When WCuSi$_2$ [#12] is calculated with r2SCAN, the volumetric mass density is 9.75 g cm⁻³, the formation energy with respect to competing phases is 20 meV/atom, the atomization energy per atom is 5.51 eV per atom and the D(E$_F$) is 0.15 per eV per atom. When CoBr$_2$ (cobalt dibromide) [#137] is calculated with r²SCAN+U, the volumetric mass density is 4.04 g cm⁻³. In the lab, CoBr2 (hexagonal, P-3m1) shows a density of 4.909 g/cm³ (298 K).